Simulation summary

Calculations on In–Sb bond cleavage in In(OH)$_{2}$(H$_{2}$O)-SbH$_{2}$ (a cluster model of InSb) by HCl in aqueous solution (+3 explicit H2O, 1 M etchant in already associated form, alternative to the lowest route found, entering ligand binds the metal first) with LC-ωPBE-D3(BJ)/SMD//B3LYP-D4 (remark: this method missed its lab check; the vibrations don't confirm a saddle; the metal has fewer neighbors than in many solids, so may react far more easily than its film; the metal may hold too few waters; ωB97M-V's barriers on metals are below measured ones) yield a Gibbs energy barrier at 25 °C (largest rise from the reactants or any minimum reached first) of 130.1 kJ/mol.
With ωB97M-V/C-PCM//B3LYP-D4, we obtain for hydrolytic Si–N scission by the acid H$_{3}$O⁺(aq) in a Si(NH$_{2}$)$_{3}$-NHSi(NH$_{2}$)$_{3}$ cluster representing silicon nitride (microsolvated by 3 extra waters, 1 mol/L etchant, associative route, not the most favorable path found) (remark: this method missed its lab check; ωB97M-V's Si-N barriers are far below those from measured etch rates) a Gibbs energy barrier at 25 °C (largest rise from the reactants or any minimum reached first) of 70.1 kJ/mol.
With r²SCAN-D4/SMD//B3LYP-D4, we obtain for the aqueous oxidation of the Ge-Ge bond of Ge(OH)3-GeH3 (a cluster model of germanium) by HO2⁻ (3 further explicit waters, etchant at 1 mol/L, multistep oxidation) (remark: this method missed its lab check; ωB97M-V's barriers for Ge and SiGe are far above those from measured etch rates) a Gibbs energy barrier at 25 °C (largest rise from the reactants or any minimum reached first) of 23.9 kJ/mol and a log10 of the Eyring rate per bond in s⁻¹ (25 °C, 1 mol/L of etchant) of 8.6.
With r²SCAN-D4/SMD//B3LYP-D4, we obtain for aqueous-phase hydrolytic Si–Br bond scission facilitated by HF in the SiH(SiH$_{3}$)$_{2}$–Br cluster representing a halogen-etched Si surface (3 additional explicit H₂O, etchant at 1 mol L⁻¹, associative reaction path) (remark: this method missed its lab check; rough, as its top isn't a saddle) a Gibbs energy barrier at 25 °C (largest rise from the reactants or any minimum reached first) of 32.3 kJ/mol and a log10 of the Eyring rate per bond in s⁻¹ (25 °C, 1 mol/L of etchant) of 7.1.
With LC-ωPBE-D3(BJ)/SMD//B3LYP-D4, we obtain for the aqueous cleavage of the Sc-N bond of Sc(OH)2(H2O)-NHSc(OH)2(H2O) (a cluster model of ScN) by H2O2 (keeping its O-O bond) (3 further explicit waters, etchant at 1 mol/L, an alternative to the lowest path found, a path on which the metal first binds the new group) (remark: this method missed its lab check; the metal has fewer neighbors than in many solids, so may react far more easily than its film; the metal may hold too few waters; ωB97M-V's barriers on metals are below measured ones; forms with a further bridge, which can be much lower, were left out) a Gibbs energy barrier at 25 °C (largest rise from the reactants or any minimum reached first) of 60.5 kJ/mol.
Calculations on the aqueous cleavage of the Si-O bond of Si(OH)2-O in the ring Si(OH)2O(Si(OH)2O)3 (a cluster model of SiO2) by H3PO4 (3 additional explicit H₂O, etchant at 1 mol L⁻¹, associative reaction path) with PBE0-D3(BJ)/SMD//B3LYP-D4 (remark: this method missed its lab check) yield a Gibbs energy barrier at 25 °C (largest rise from the reactants or any minimum reached first) of 75.2 kJ/mol and a log10 of the Eyring rate per bond in s⁻¹ (25 °C, 1 mol/L of etchant) of -0.4.
With LC-ωPBE-D3(BJ)/SMD//B3LYP-D4, we obtain for aqueous Si–N hydrolysis (cluster: Si(NH$_{2}$)$_{3}$-NHCH$_{3}$, model for: SiCN, reagent: H2O, assisting species: H$_{3}$PO$_{4}$) (3 additional explicit water molecules, 1 M etchant, associative mechanism, second alternative to the lowest pathway found) (remark: this method missed its lab check; ωB97M-V's Si-N barriers are far below those from measured etch rates) a Gibbs energy barrier at 25 °C (largest rise from the reactants or any minimum reached first) of 54.6 kJ/mol.
Calculations on aqueous-phase Ge–H bond breaking by F⁻ attack on a Ge(GeH$_{3}$)(OH)$_{2}$–H cluster representing germanium (microsolvated by 3 extra waters, 1 mol/L etchant, associative route, not the most favorable path found) with r²SCAN-D4/SMD//B3LYP-D4 (remark: this method missed its lab check; ωB97M-V's barriers for Ge and SiGe are far above those from measured etch rates) yield a Gibbs energy barrier at 25 °C (largest rise from the reactants or any minimum reached first) of 121.0 kJ/mol.
With ωB97M-V/SMD//B3LYP-D4, we obtain for the aqueous cleavage of the Si-Si bond of SiH2(OH)-SiH3 (a cluster model of silicon) by water (3 further explicit waters, in pure water, an alternative to the lowest path found, associative path) (remark: this method missed its lab check) a Gibbs energy barrier at 25 °C (largest rise from the reactants or any minimum reached first) of 106.5 kJ/mol.
Calculations on the cleavage of the Si-N bond in Si(NH$_{2}$)F$_{2}$-NHSiH$_{3}$ (a Si3N4 model cluster) by aqueous F⁻ (3 additional explicit H₂O, etchant at 1 mol L⁻¹, associative reaction path) with PBE0-D3(BJ)/SMD//B3LYP-D4 (remark: this method missed its lab check; ωB97M-V's Si-N barriers are far below those from measured etch rates) yield a Gibbs energy barrier at 25 °C (largest rise from the reactants or any minimum reached first, even off the path) of 60.9 kJ/mol and a log10 of the Eyring rate per bond in s⁻¹ (25 °C, 1 mol/L of etchant) of 2.1.
With ωB97M-V/C-PCM//B3LYP-D4, we obtain for the cleavage of the Si–O bond by aqueous HF$_{2}$⁻ in the Si(OH)$_{3}$-OSiH$_{3}$ cluster model of SiO$_{2}$ (3 additional explicit H₂O, etchant at 1 mol L⁻¹, associative reaction path) (remark: this method missed its lab check) a Gibbs energy barrier at 25 °C (largest rise from the reactants or any minimum reached first) of 46.0 kJ/mol and a log10 of the Eyring rate per bond in s⁻¹ (25 °C, 1 mol/L of etchant) of 4.7.
Calculations on the aqueous cleavage of the Si-H bond of SiH-H on an edge of a ten-atom cage cut from silicon and capped with H, as on a (100) face (a cluster model of silicon) by OH⁻ (3 further explicit waters, etchant at 1 mol/L, associative path) with LC-ωPBE-D3(BJ)/SMD//B3LYP-D4 (remark: this method missed its lab check) yield a Gibbs energy barrier at 25 °C (largest rise from the reactants or any minimum reached first) of 73.9 kJ/mol and a log10 of the Eyring rate per bond in s⁻¹ (25 °C, 1 mol/L of etchant) of -0.1.